compound, case, theory, remark, result
a shorted capacitor of wurtzite Al0.67Sc0.33N (0001) between Ti-ended TiN(111) electrodes, "8 cation planes thick, ordered alloy with zigzag chains of the rarer cation, rock-salt TiN strained to fit the film, single domain, with Ga in place of all the outermost cations at its top interface, polarized toward the top interface", PBEsol on r2SCAN+rVV10 geometries, the same calculation in HSE06 missed its lab check; the electrode is strained by up to 5.6%; an interface reacted, Φ_n (P pointing away from the interface) 0.35 eV; Schottky barrier for electrons Φ_Bn (P toward the contact) 0.42 eV; Schottky barrier for holes Φ_Bp (P away from the contact) 2.38 eV; hole injection barrier at the electrode to which the polarization points 2.32 eV
a shorted capacitor of polar (Pca21) Hf0.5Zr0.5O2 (001) between LaO-ended LaNiO3(001) electrodes, "8 cation planes thick, ordered alloy, cubic perovskite LaNiO3 strained to fit the film, abrupt single-domain model, polarization counted from cubic fluorite", PBEsol in Quantum ESPRESSO on r2SCAN+rVV10 geometries, the same calculation in HSE06 missed its lab check; the electrode is strained by up to 6.2%; an electrode reconstructed, Φ_n (P pointing away from the interface) 2.70 eV; Schottky barrier for electrons Φ_Bn (P toward the contact) 2.35 eV; Schottky barrier for holes Φ_Bp (P away from the contact) 1.32 eV; hole injection barrier at the electrode to which the polarization points 1.67 eV
a shorted capacitor of wurtzite AlN (0001) between Ti-ended TiN(111) electrodes, "8 cation planes thick, rock-salt TiN strained to fit the film, abrupt single-domain model, with 2/3 N added for each outermost cation at its top interface, polarized away from the top interface", r2SCAN+rVV10, the same calculation in HSE06 missed its lab check; an electrode reconstructed, Φ_n (P pointing away from the interface) 3.14 eV; Schottky barrier for electrons Φ_Bn (P toward the contact) 2.53 eV; Schottky barrier for holes Φ_Bp (P away from the contact) 1.77 eV; hole injection barrier at the electrode to which the polarization points 2.38 eV
zero-bias junction of w-Zn0.67Mg0.33O(0001) with Zr-terminated ZrN(111) on both sides, "t = 8 cation layers, cation-ordered alloy (minority species in zigzag chains), ZrN (B1) strained to lattice-match the film, monodomain state", LDA on r2SCAN+rVV10 geometries, "the same calculation in HSE06 missed its lab check; an interface reacted; carriers spilled into the film in r2SCAN+rVV10, so barriers and fields reflect a pinned band edge, not the interface", Φ_n (P pointing away from the interface) -0.31 eV; Schottky barrier for electrons Φ_Bn (P toward the contact) -0.88 eV; Schottky barrier for holes Φ_Bp (P away from the contact) 1.96 eV; hole injection barrier at the electrode to which the polarization points 2.53 eV
(001)-oriented polar orthorhombic ZrO2 (space group Pca2_1) between short-circuited titanium-terminated TiN(111) electrodes, "8 cation planes thick, rock-salt TiN strained to fit the film, abrupt single-domain model, polarization counted from cubic fluorite, with 1 O added for each outermost cation at its top interface, polarized toward the top interface", PBEsol on r2SCAN+rVV10 geometries, the same calculation in HSE06 missed its lab check, Φ_n (P pointing away from the interface) 0.81 eV; Schottky barrier for electrons Φ_Bn (P toward the contact) 1.01 eV; Schottky barrier for holes Φ_Bp (P away from the contact) 3.08 eV; hole injection barrier at the electrode to which the polarization points 2.88 eV
zero-bias junction of w-Ga0.67Sc0.33N(0001) with Si-terminated CoSi2(111) on both sides, "8-cation-plane film, zigzag-chain ordered alloy, fluorite CoSi2 electrodes strained in-plane to match the film, sharp interfaces, single domain", LDA on r2SCAN+rVV10 geometries, the same calculation in HSE06 missed its lab check, Φ_n (P pointing away from the interface) 0.71 eV; Schottky barrier for electrons Φ_Bn (P toward the contact) 1.26 eV; Schottky barrier for holes Φ_Bp (P away from the contact) 2.39 eV; hole injection barrier at the electrode to which the polarization points 1.85 eV
a shorted capacitor of polar (Pca21) Hf0.5Zr0.5O2 (111) between Ir(111) electrodes, "6 cation planes thick, ordered alloy, fcc Ir strained to fit the film, abrupt single-domain model, polarization counted from cubic fluorite, with 1/2 H added for each outermost cation at its top interface, polarized toward the top interface", HSE06 band edges on the r2SCAN+rVV10 line-up, this method missed its lab check, Φ_n (P pointing away from the interface) 2.53 eV; Schottky barrier for electrons Φ_Bn (P toward the contact) 2.44 eV; Schottky barrier for holes Φ_Bp (P away from the contact) 3.23 eV; hole injection barrier at the electrode to which the polarization points 3.32 eV
short-circuited capacitor of tetragonal P4mm KNbO3(001) with Rh-terminated RhAl(001) electrodes, "16 cation layers, NbO2 below, KO above, CsCl-type RhAl lattice-matched to the film, abrupt interfaces, monodomain, polarization oriented toward the top interface", PBEsol on r2SCAN+rVV10 geometries, "the same calculation in HSE06 missed its lab check; the electrode is strained by up to 5.6%; sensitive to the k-mesh; carriers spilled into the film in r2SCAN+rVV10, so barriers and fields reflect a pinned band edge, not the interface", Φ_n (P pointing away from the interface) -0.10 eV; Schottky barrier for electrons Φ_Bn (P toward the contact) -0.26 eV; Schottky barrier for holes Φ_Bp (P away from the contact) 1.65 eV; hole injection barrier at the electrode to which the polarization points 1.81 eV
a shorted capacitor of wurtzite Al0.67Sc0.33N (0001) between Pt(111) electrodes, "8 cation planes thick, ordered alloy with zigzag chains of the rarer cation, fcc Pt strained to fit the film, abrupt single-domain model, with Ga in place of all the outermost cations at its top interface, polarized toward the top interface", HSE06 band edges on the r2SCAN+rVV10 line-up, this method missed its lab check, Φ_n (P pointing away from the interface) 2.13 eV; Schottky barrier for electrons Φ_Bn (P toward the contact) 2.63 eV; Schottky barrier for holes Φ_Bp (P away from the contact) 2.08 eV; hole injection barrier at the electrode to which the polarization points 1.58 eV
a shorted capacitor of polar (Pca21) ZrO2 (111) between Ru(0001) electrodes, "6 cation planes thick, hcp Ru strained to fit the film, abrupt single-domain model, polarization counted from cubic fluorite, with 1/2 F added for each outermost cation at its top interface, polarized away from the top interface", RPBE on r2SCAN+rVV10 geometries, the same calculation in HSE06 missed its lab check, Φ_n (P pointing away from the interface) 1.48 eV; Schottky barrier for electrons Φ_Bn (P toward the contact) 1.69 eV; Schottky barrier for holes Φ_Bp (P away from the contact) 2.47 eV; hole injection barrier at the electrode to which the polarization points 2.27 eV
"Mo/o-ZrO2/Mo stack in short circuit ((001)-oriented Pca2_1 film, (110)-oriented metal)", "8 cation planes thick, bcc Mo strained to fit the film, abrupt single-domain model, polarization counted from cubic fluorite, with 1/2 F added for each outermost cation at its top interface, polarized away from the top interface", HSE06 band edges on the r2SCAN+rVV10 line-up, this method missed its lab check, Φ_n (P pointing away from the interface) 1.87 eV; Schottky barrier for electrons Φ_Bn (P toward the contact) 1.82 eV; Schottky barrier for holes Φ_Bp (P away from the contact) 3.69 eV; hole injection barrier at the electrode to which the polarization points 3.73 eV
a shorted capacitor of wurtzite Al0.75Y0.25N (0001) between B-ended ZrB2(0001) electrodes, "8 cation planes thick, ordered alloy with zigzag chains of the rarer cation, AlB2-type ZrB2 strained to fit the film, abrupt single-domain model", r2SCAN+rVV10, the same calculation in HSE06 missed its lab check; the electrode is strained by up to 5.6%, Φ_n (P pointing away from the interface) 1.01 eV; Schottky barrier for electrons Φ_Bn (P toward the contact) 2.06 eV; Schottky barrier for holes Φ_Bp (P away from the contact) 2.27 eV; hole injection barrier at the electrode to which the polarization points 1.22 eV
PbTiO3(001) thin-film capacitor (polar tetragonal P4mm phase) with O-terminated IrO2(110) electrodes at zero bias (short circuit), "11 cation planes thick, ending in TiO2, rutile IrO2 strained to fit the film, abrupt single-domain model", RPBE on r2SCAN+rVV10 geometries, "the same calculation in HSE06 missed its lab check; an electrode reconstructed; a band edge is near the Fermi level in r2SCAN+rVV10, so carriers may spill into the film", Φ_n (P pointing away from the interface) 1.50 eV; Schottky barrier for electrons Φ_Bn (P toward the contact) 1.03 eV; Schottky barrier for holes Φ_Bp (P away from the contact) 0.24 eV; hole injection barrier at the electrode to which the polarization points 0.71 eV
zero-bias junction of w-Al0.75Y0.25N(0001) with N-terminated ZrN(111) on both sides, "t = 8 cation layers, cation-ordered alloy (minority species in zigzag chains), ZrN (B1) strained to lattice-match the film, monodomain state", PBEsol with a finer k-mesh on r2SCAN+rVV10 geometries, the same calculation in HSE06 missed its lab check; an electrode reconstructed; an interface reacted, Φ_n (P pointing away from the interface) 2.36 eV; Schottky barrier for electrons Φ_Bn (P toward the contact) 1.61 eV; Schottky barrier for holes Φ_Bp (P away from the contact) 0.41 eV; hole injection barrier at the electrode to which the polarization points 1.16 eV
"Ru/o-Hf0.5Zr0.5O2/Ru stack in short circuit ((111)-oriented Pca2_1 film, (0001)-oriented metal)", "6 cation planes thick, ordered alloy, hcp Ru strained to fit the film, abrupt single-domain model, polarization counted from cubic fluorite, with Sc in place of all the outermost cations and 1/2 O removed for each outermost cation at its top interface, polarized toward the top interface", PBEsol with a finer k-mesh on r2SCAN+rVV10 geometries, the same calculation in HSE06 missed its lab check, Φ_n (P pointing away from the interface) 1.55 eV; Schottky barrier for electrons Φ_Bn (P toward the contact) 1.86 eV; Schottky barrier for holes Φ_Bp (P away from the contact) 2.44 eV; hole injection barrier at the electrode to which the polarization points 2.13 eV
"Ru/o-HfO2/Ru stack in short circuit ((111)-oriented Pca2_1 film, (0001)-oriented metal)", "6 cation planes thick, hcp Ru strained to fit the film, abrupt single-domain model, polarization counted from cubic fluorite, with 1 O added for each outermost cation at its top interface, polarized toward the top interface", RPBE on r2SCAN+rVV10 geometries, the same calculation in HSE06 missed its lab check, Φ_n (P pointing away from the interface) 2.02 eV; Schottky barrier for electrons Φ_Bn (P toward the contact) 2.82 eV; Schottky barrier for holes Φ_Bp (P away from the contact) 2.54 eV; hole injection barrier at the electrode to which the polarization points 1.74 eV
short-circuited IrO2(100)/HfO2(001)/IrO2(100) capacitor with O-terminated electrodes and monoclinic P21/c HfO2, "8 cation planes thick, clamped to the polar phase's lattice, twofold axis a along the polar phase's long axis, rutile IrO2 strained to fit the film, abrupt single-domain model", LDA on r2SCAN+rVV10 geometries, the same calculation in HSE06 missed its lab check; the electrode is strained by up to 5.1%; an electrode reconstructed, electron injection barrier (average of top and bottom contacts) 2.17 eV; two-interface average hole barrier Φ_h 1.78 eV
"Mo/o-Hf0.5Zr0.5O2/Mo stack in short circuit ((001)-oriented Pca2_1 film, (110)-oriented metal)", "8 cation planes thick, ordered alloy, bcc Mo strained to fit the film, abrupt single-domain model, polarization counted from cubic fluorite, with Mg in place of all the outermost cations and 1 O removed for each outermost cation at its top interface, polarized away from the top interface", PBEsol on r2SCAN+rVV10 geometries, the same calculation in HSE06 missed its lab check; the film became distorted at an interface, Φ_n (P pointing away from the interface) 2.24 eV; Schottky barrier for electrons Φ_Bn (P toward the contact) 1.15 eV; Schottky barrier for holes Φ_Bp (P away from the contact) 1.81 eV; hole injection barrier at the electrode to which the polarization points 2.90 eV
"W/o-ZrO2/W stack in short circuit ((001)-oriented Pca2_1 film, (110)-oriented metal)", "8 cation planes thick, bcc W strained to fit the film, abrupt single-domain model, polarization counted from cubic fluorite, with 1/2 F added for each outermost cation at its top interface, polarized away from the top interface", PBEsol with a finer k-mesh on r2SCAN+rVV10 geometries, the same calculation in HSE06 missed its lab check, Φ_n (P pointing away from the interface) 1.07 eV; Schottky barrier for electrons Φ_Bn (P toward the contact) 1.62 eV; Schottky barrier for holes Φ_Bp (P away from the contact) 2.78 eV; hole injection barrier at the electrode to which the polarization points 2.23 eV
short-circuited capacitor of tetragonal P4mm KNbO3(001) with VN(001) electrodes, "17 cation planes thick, ending in KO, rock-salt VN strained to fit the film, started as one domain, polarity named as it started", LDA on r2SCAN+rVV10 geometries, "the same calculation in HSE06 missed its lab check; the film split into two opposed domains, so its polarization and field are only means; carriers spilled into the film in r2SCAN+rVV10, so barriers and fields reflect a pinned band edge, not the interface; rough, as the potential in the film isn't linear", Φ_n (P pointing away from the interface) -0.55 eV; Schottky barrier for electrons Φ_Bn (P toward the contact) -0.58 eV; Schottky barrier for holes Φ_Bp (P away from the contact) 2.03 eV; hole injection barrier at the electrode to which the polarization points 2.05 eV
a shorted capacitor of wurtzite Al0.67Sc0.33N (0001) on Pt(111) and under W-ended WN(0001), "8 cation planes thick, ordered alloy with zigzag chains of the rarer cation, fcc Pt and NiAs-type WN strained to fit the film, abrupt single-domain model, polarized away from the top interface", TASK on r2SCAN+rVV10 geometries, the same calculation in HSE06 missed its lab check, Φ_n (P pointing away from the interface) 1.07 eV; Schottky barrier for electrons Φ_Bn (P toward the contact) 2.73 eV; Schottky barrier for holes Φ_Bp (P away from the contact) 2.98 eV; hole injection barrier at the electrode to which the polarization points 1.33 eV
(0001)-oriented wurtzite AlN between shorted (111)-oriented platinum electrodes, "8 cation planes thick, fcc Pt strained to fit the film, abrupt single-domain model, with 1/3 H added for each outermost cation at its top interface, polarized toward the top interface", HSE06 band edges on the r2SCAN+rVV10 line-up, this method missed its lab check; an electrode reconstructed, Φ_n (P pointing away from the interface) 3.59 eV; Schottky barrier for electrons Φ_Bn (P toward the contact) 3.47 eV; Schottky barrier for holes Φ_Bp (P away from the contact) 2.07 eV; hole injection barrier at the electrode to which the polarization points 2.19 eV
(0001)-oriented wurtzite Al0.67Sc0.33N between shorted (110)-oriented molybdenum electrodes, "8 cation planes thick, ordered alloy with zigzag chains of the rarer cation, bcc Mo strained to fit the film, single domain, with In in place of all the outermost cations at its top interface, polarized toward the top interface", RPBE on r2SCAN+rVV10 geometries, the same calculation in HSE06 missed its lab check; an interface reacted, Φ_n (P pointing away from the interface) 0.75 eV; Schottky barrier for electrons Φ_Bn (P toward the contact) 0.95 eV; Schottky barrier for holes Φ_Bp (P away from the contact) 2.15 eV; hole injection barrier at the electrode to which the polarization points 1.95 eV
shorted capacitor of polar (Pca21) Hf0.5Zr0.5O2 (001) on Ti-ended TiN(111) and under Mo(110), "8 cation planes thick, ordered alloy, rock-salt TiN and bcc Mo strained to fit the film, abrupt single-domain model, polarization counted from cubic fluorite, polarized away from the top interface", HSE06 band edges on the r2SCAN+rVV10 line-up, this method missed its lab check; the film became distorted at an interface, Φ_n (P pointing away from the interface) 1.91 eV; Schottky barrier for electrons Φ_Bn (P toward the contact) 0.81 eV; Schottky barrier for holes Φ_Bp (P away from the contact) 3.81 eV; hole injection barrier at the electrode to which the polarization points 4.92 eV